Computed values

Formula & Space group & Method & Remark & Highest zone-center phonon [cm-1] \\
\hline
BaCaGe2Zn2 & P-3m1, #164 & PBEsol & without LO-TO splitting & 216 \\